Simulation summary

compound & space group & system & functional & remark & result \\
\hline
HfZrO4 & P-1 & Ta on Zr's site, an ordered alloy, with the pure elements as reservoirs & HSE06 hybrid DFT & a hybrid suits this metal reservoir poorly; not checked against measurements & formation energy with Fermi level in mid gap 1.38 eV; most stable charge with Fermi level in mid gap 1 e; formation energy with Fermi level at valence band top (charge +1) -1.34 eV; formation energy with Fermi level at valence band top (charge 0) 3.27 eV; formation energy with Fermi level at valence band top (charge -1) 8.43 eV \\
Si & - & copper in an interstitial position, chemical potentials referenced to the elemental phases & rev-vdW-DF2 with HSE06 band edges & a lower state may be missing; not checked against measurements & formation energy with Fermi level in mid gap 1.48 eV; most stable charge with Fermi level in mid gap 1 e \\
GeSi3 & P-4m2 & interstitial O, an ordered alloy, with the pure elements as reservoirs & HSE06 hybrid DFT & a lower state may be missing; not checked against measurements & formation energy with Fermi level in mid gap -2.66 eV; most stable charge with Fermi level in mid gap 0.00 e; formation energy with Fermi level at valence band top (charge 0) -2.66 eV \\
ZnInGaO4 & R3m, rhombohedral & substitutional manganese impurity at the gallium site, chemical potentials referenced to the elemental phases & r2SCAN with HSE06 band edges & not checked against measurements & formation energy with Fermi level in mid gap -0.12 eV; most stable charge with Fermi level in mid gap 0.00 e \\
zircon-type ZrSiO4 & - & substitutional yttrium impurity at the silicon site, chemical potentials referenced to the elemental phases & HSE06 hybrid DFT & a hybrid suits this metal reservoir poorly; not checked against measurements & formation energy with Fermi level in mid gap 2.76 eV; most stable charge with Fermi level in mid gap -1 e; formation energy with Fermi level at valence band top (charge -1) 5.98 eV \\
Si2ON2 & Cmc21, orthorhombic & tantalum in an interstitial position, chemical potentials referenced to the elemental phases & HSE06 hybrid DFT & a lower state may be missing; a hybrid suits this metal reservoir poorly; not checked against measurements & formation energy with Fermi level in mid gap 6.37 eV; most stable charge with Fermi level in mid gap 2 e; formation energy with Fermi level at valence band top (charge +4) -2.46 eV; formation energy with Fermi level at valence band top (charge +3) -2.28 eV; formation energy with Fermi level at valence band top (charge +2) -0.23 eV; formation energy with Fermi level at valence band top (charge +1) 3.29 eV \\
AlAs & - & substitutional nickel impurity at the aluminum site, chemical potentials referenced to the elemental phases & r2SCAN with HSE06 band edges & not checked against measurements & formation energy with Fermi level in mid gap 2.17 eV; most stable charge with Fermi level in mid gap -1 e \\
InAl7N8 & Cm, monoclinic & substitutional hafnium impurity at the indium site, ordered structure, atoms exchanged with the bulk elements & rev-vdW-DF2 with HSE06 band edges & not checked against measurements & formation energy with Fermi level in mid gap -3.42 eV; most stable charge with Fermi level in mid gap 1 e \\
Al7BN8 & Cm, monoclinic & substitutional carbon impurity at the aluminum site, ordered alloy, Wyckoff position 4b coordinated by 4 N atoms at 1.90 Å on average, using elemental reservoirs & r2SCAN with HSE06 band edges & not checked against measurements & formation energy with Fermi level in mid gap 5.73 eV; most stable charge with Fermi level in mid gap 1 e \\
rhombohedral GeTe & - & substitutional indium impurity at the germanium site, chemical potentials referenced to the elemental phases & HSE06 hybrid DFT & not checked against measurements & formation energy with Fermi level in mid gap -0.36 eV; most stable charge with Fermi level in mid gap -1 e; formation energy with Fermi level at valence band top (charge 0) -0.18 eV; formation energy with Fermi level at valence band top (charge -1) 0.00 eV \\
CaF2 & Fm-3m, cubic & carbon in an interstitial position, chemical potentials referenced to the elemental phases & rev-vdW-DF2 with HSE06 band edges & a lower state may be missing; not checked against measurements & formation energy with Fermi level in mid gap 7.81 eV; most stable charge with Fermi level in mid gap 1 e \\
2H-WS2 & P63/mmc & interstitial Cu, with the pure elements as reservoirs & r2SCAN+rVV10 with HSE06 band edges & a lower state may be missing; not checked against measurements & formation energy with Fermi level in mid gap 1.25 eV; most stable charge with Fermi level in mid gap 1 e \\
α-SnO & P4/nmm & Si on O's site, with the pure elements as reservoirs & rev-vdW-DF2 with HSE06 band edges & an unsure finite-size correction; not checked against measurements & formation energy with Fermi level in mid gap 6.54 eV; most stable charge with Fermi level in mid gap 0.00 e \\
3R-MoS2 & - & tantalum in an interstitial position, chemical potentials referenced to the elemental phases & HSE06 hybrid DFT & a lower state may be missing; a hybrid suits this metal reservoir poorly; not checked against measurements & formation energy with Fermi level in mid gap 2.94 eV; most stable charge with Fermi level in mid gap 2 e; formation energy with Fermi level at valence band top (charge +3) 1.16 eV; formation energy with Fermi level at valence band top (charge +2) 1.60 eV; formation energy with Fermi level at valence band top (charge +1) 2.33 eV; formation energy with Fermi level at valence band top (charge 0) 3.51 eV \\
ferroelectric orthorhombic ZrO2 & - & substitutional potassium impurity at the zirconium site, chemical potentials referenced to the elemental phases & rev-vdW-DF2 with HSE06 band edges & not checked against measurements & formation energy with Fermi level in mid gap 7.59 eV; most stable charge with Fermi level in mid gap -3 e \\
hexagonal La2O3 & - & substitutional gadolinium impurity at the lanthanum site, chemical potentials referenced to the elemental phases & HSE06 hybrid DFT & a hybrid suits this metal reservoir poorly; the guest's 4f shell is frozen; not checked against measurements & formation energy with Fermi level in mid gap 0.07 eV; most stable charge with Fermi level in mid gap 0.00 e; formation energy with Fermi level at valence band top (charge +2) -1.78 eV; formation energy with Fermi level at valence band top (charge 0) 0.07 eV; formation energy with Fermi level at valence band top (charge -1) 5.04 eV \\